First-principles data

compound & symmetry & case & functional & remark & result \\
\hline
an O vacancy in amorphous In-Ga-Zn oxide (In:Ga:Zn = 1:3:6) & - & 32 sampled sites that can trap electrons, Fermi level at the conduction band minimum & r2SCAN & a learned potential made the glass; not checked against measurements & proportion of sites with a stable charge of +2 66 %; proportion of sites with a stable charge of 0 34 % \\
a-InGaZnO (In:Ga:Zn = 4:2:3) & - & Ga atom (neighbours O at 1.84, 1.85 and 1.85 Å; nearest metal Zn at 3.01 Å; 1.9 Å from the defect) with the most spin in its sphere at an O vacancy (charge +1; the missing O was bonded to 1 In, 1 Ga and 2 Zn; nearest metals Ga at 1.9 Å, Zn at 2.2 Å, Zn at 2.2 Å, In at 2.9 Å and Ga at 3.2 Å) & LAK on r2SCAN geometries & a learned potential made the glass; this form is never the stable one in HSE06 & s-projected atomic spin population (PAW sphere) 0.068 electrons; p-projected spin density integrated over the atomic PAW sphere 0.089 electrons; d contribution to the atomic spin moment inside the PAW sphere 0.007 electrons \\
a-InGaZnO (In:Ga:Zn = 2:2:1) & - & O atom (bonded to 2 In, 1 Ga and 1 Zn; 3.12 Å from the defect) at interstitial H (charge -1; as a hydroxyl; nearest metals Ga at 2.3 Å, In at 2.6 Å, In at 2.7 Å, Ga at 2.7 Å and In at 2.9 Å) & HSE06 on r2SCAN geometries & such values missed their lab check; a learned potential made the glass; the structure isn't a minimum in HSE06; metals trap two of the electrons, and in HSE06 such forms are almost never as stable as charge +1 & ¹⁷O NMR quadrupolar coupling parameter C_Q -1.52 MHz \\
NiSi2 (nickel disilicide) & Fm-3m, #225 & point defect O_i & r2SCAN & not checked against measurements; the real crystal may never be dilute in its defects & ΔEf relative to the most stable O site (Ni-rich limit set by E_f = 0 for a native defect) 0.02 eV; ΔEf relative to the most stable O site (Si-rich limit set by E_f = 0 for a native defect) 1.09 eV; formation energy relative to the most stable O site, at the midpoint of the chemical potential range 0.34 eV \\
RuO4 on amorphous Al2O3 bearing 7.2 nm⁻² F & - & 0.90 intact molecules per nm² & r2SCAN+rVV10 & not checked against measurements; one small patch, and a learned potential made the glass; the surface is metastable, as it has a lower form & electronic adsorption energy ΔE_ads, exothermic negative -0.94 eV \\
(101) surface of α-cristobalite SiO2 with a single-silanol density of 4.9 nm⁻² & - & C atom (in C13H17Hf; bonded to 3 H and C; one of 2 alike) of the adsorbed product of the step O-H* + Hf(MeCp)2Me(OMe) → O-Hf(MeCp)2Me* + MeOH, adsorption density 0.61 nm⁻² & PBEsol ΔSCF on r2SCAN+rVV10 geometries & not checked against measurements; the product may have lower forms & core-level C 1s binding-energy shift (relative to C bonded to 3 H and C in gaseous Hf(MeCp)2Me(OMe)) -0.33 eV \\
substitutional P on the Ni site at the Σ5(310)[001] symmetric tilt grain boundary of CsCl-type NiAl & - & with 3.86 solute atoms per square nanometre & r2SCAN & - & shortest P–Ni interatomic distance 2.21 angstrom; shortest P–Al interatomic distance 2.34 angstrom; additional expansion perpendicular to the boundary plane vs. the clean boundary 0.22 angstrom \\
clean Si(100)-p(2×2) with buckled dimers & - & C atom (in C6H15O3Si; bonded to 2 H, O and C; one of 2 alike) of reacted Si(OEt)4 (split into C6H15O3Si (on Si) and C2H5O (on Si)), adsorption density 0.85 nm⁻² & PBEsol ΔSCF on r2SCAN+rVV10 geometries & its lab check passed, but had no case like this; other products may be lower; less sure, as electrons probably drifted into a level that the hole pulls down & BE(C 1s) relative to E_vac of the surface prior to adsorption (single-line experimental calibration) 292.76 eV \\
the gas-phase dissociative ionization e⁻ + TiF(OH) → Ti(OH) + F⁺ + 2 e⁻ & - & - & ωB97M-V//ωB97X-D3(BJ) & not checked against measurements; a ground state's spin is unsure & 0 K thermochemical threshold energy 24.00 eV \\
Mo(110) slab with a p(2×1) array of O adatoms in threefold-coordinated hollows (½ monolayer) & - & O atom (in C5H7O2; bonded to C, and to 3 Mo of the surface; one of 2 alike) of reacted acetylacetone (enol) (split into C5H7O2 (on Mo) and H (on Mo)), adsorption density 0.89 nm⁻² & PBEsol ΔSCF on r2SCAN+rVV10 geometries & not checked against measurements; other products may be lower & core-level O 1s binding-energy shift (relative to O bonded to C in gaseous Hacac, after adding the adsorbate-free surface's work function) 0.29 eV \\
HfO2(-111) (monoclinic, clean surface) & - & Zn atom (bonded to 2 C, and to 2 O of the surface) of intact adsorbed ZnEt2, adsorption density 0.76 nm⁻² & PBEsol ΔSCF on r2SCAN+rVV10 geometries & its lab check passed, but had no case like this; its calibration, in a metal, may not carry over & BE(Zn 2p3/2) relative to E_vac of the surface prior to adsorption (single-line experimental calibration) 1026.35 eV \\
[Co(C2H4NO2)2(H2O)2] in aqueous solution & - & octahedral, quartet, ligand bound by 2 amine N and 2 carboxyl O; ligand, in any protonation state: glycinate & B3LYP-D4/C-PCM with 12 explicit outer waters & - & mean coordination bond length ⟨Co–O(carboxyl)⟩ 2.109 angstrom; average Co–N(amino) bond distance 2.151 angstrom; average Co–OH₂ bond length 2.161 angstrom; total number of HBs donated to the outer solvating waters 5; total number of HBs accepted from the outer solvating waters 6 \\
beta-Ga2O3 & C2/m & Mo on Ga's site, on the 4i site with 4 O neighbours at a mean 1.85 Å & HSE06 & - & zero-phonon line for electron capture in charge state +3 2.53 eV; structural relaxation energy after a defect of charge +3 captures an electron 1.13 eV; mean phonon energy Eph for capture of an electron by the +3 charge state 90 meV; Huang–Rhys factor (lower bound) for electron capture in the +3 charge state 12.6; classical ΔEb for nonradiative electron capture at charge +3 0.43 eV; luminescence band maximum for radiative capture of an electron by the defect with charge +3 1.40 eV \\
reactant-side complex (gas-phase protolysis, MoOF4 + N2H4 → MoO(NH2NH)F3 + HF) & - & total electron spin 0 & ωB97M-V//ωB97X-D3(BJ) & not checked against measurements & 298 K enthalpy referenced to the isolated reactants -97.1 kJ mol⁻¹ \\
gas-phase dissociative ionization e⁻ + BMe3(NMe3) → BMe2(NMe3) + CH3⁺ + 2 e⁻ & - & - & ωB97M-V//ωB97X-D3(BJ) & not checked against measurements & 0 K thermochemical threshold energy 13.88 eV \\
2×1-reconstructed Si(001), otherwise H-terminated & - & reaction SnH4(g) → SnH3* + H* (dissociative adsorption; SnH3 goes to the Ge atom and H to the Si atom) at the two atoms of one dimer (bare Si and bare Ge), in-plane supercell area 2.36 nm² & r2SCAN+rVV10 & not checked against measurements & adsorption energy of the reactant before it reacts (negative values mean binding) -0.65 eV; reaction energy relative to the separated reactants -2.50 eV \\
orthorhombic Pca2₁ ZrO2 & - & -2% biaxial strain relative to the polar phase's (001) plane, lowest-energy orientation for this phase & HSE06 on r2SCAN+rVV10 geometries & not checked against measurements & energy relative to the polar o-phase (Pca2_1) film -19.8 meV per formula unit \\
CH2CHCH adsorbate on the silicon-terminated (111) face of TiSi2 in the C54 structure & - & - & RPBE//rev-vdW-DF2 & the same calculation in rev-vdW-DF2 missed its lab check & formation energy (reference species: CH4(g), H2(g)) 3.82 eV \\
amorphous InGaZnO4 & - & Zn atom (bonded to 3 O; to 4 O without the defect; 2.50 Å from the defect) at an O vacancy (charge 0; the missing O was bonded to 2 In, 1 Ga and 1 Zn; nearest metals Ga at 1.4 Å, In at 2.0 Å, Zn at 2.5 Å, In at 2.7 Å and Zn at 3.2 Å) & r2SCAN & such values missed their lab check; a learned potential made the glass & ⁶⁷Zn quadrupole coupling constant (C_Q) 46.0 MHz; EFG asymmetry parameter η 0.85 \\
Si dangling bond (backed by two N and one O) with added F near the interface of Si2N2O on Si(001) & - & z = 3.4 Å into amorphous Si2N2O, with z = 0 at interface 2 & r2SCAN & one site in one model; the site was built around H, so may be tight; a lower structure may be missing; not checked against measurements & binding energy (positive if bound) relative to interstitial F 3.3 Å into the amorphous Si2N2O (Fermi level at the VBM of Si) 1.75 eV; binding energy (positive if bound) relative to interstitial F 3.3 Å into the amorphous Si2N2O (Fermi level at mid-gap of Si) 1.75 eV; binding energy (positive if bound) relative to interstitial F 3.3 Å into the amorphous Si2N2O (Fermi level at the CBM of Si) 1.75 eV \\
Cu3Pd & Pm-3m, #221 & γ-line for a rigid shift of 1/6[11-2] on the (111) plane, interplanar spacing 2.12 Å at the slip plane & r2SCAN & - & Burgers vector magnitude of the slip 1.499 angstrom \\
HfO2/SiO2 (both amorphous) between (001)-oriented TiN electrodes with O added at an areal density of 1.7 nm⁻² & - & O atom (bonded to 1 Si at 1.65 Å and 2 Hf at 2.12 to 2.35 Å; bonded to the added Si; 4.4 Å into the amorphous HfO2 from the electrode's outer plane) at Si on Hf's site (3.4 Å into the amorphous HfO2 from the electrode's outer plane) in a stack & PBEsol ΔSCF on r2SCAN geometries & atoms' shifts narrowly missed their lab check; one small model of the interface; includes a wider rearrangement of the stack; the shift's zero is unsure by a few tenths of an eV & EB(O 1s) − ⟨EB⟩(O 1s in defect-free amorphous HfO2, 3–5.5 Å from the metal) 0.46 eV; O 1s core-level shift in the initial-state approximation, referenced to the average over sites 3–5.5 Å from the metal in defect-free a-HfO2 0.03 eV; final-state term of ΔEB(O 1s) relative to the mean EB at 3–5.5 Å from the metal in defect-free amorphous HfO2 0.43 eV \\
the Rh vacancy on Al-terminated CsCl-type RhAl(210) & - & ideal cut, lowest-energy termination & r2SCAN & not checked against measurements & effective attempt frequency ν* (Vineyard) for migration along [001] 110 THz; abs(ν‡), imaginary mode at the transition state, along [001] 2.4 THz \\
pristine W(110) & - & ordered monolayer of the carboxylic acid C11H5F17O2 (R-COOH → RCOO* + ½ H2, R = 1H,1H,2H,2H-perfluorodecyl), surface density 3.54 molecules per nm², 1 in each cell & optB88-vdW on rev-vdW-DF2 geometries & not checked against measurements; a carboxylate has bent over, and binds through its carbon too & reaction energy per molecule relative to the uncoated surface and gas-phase molecules (negative = favorable) -3.26 eV \\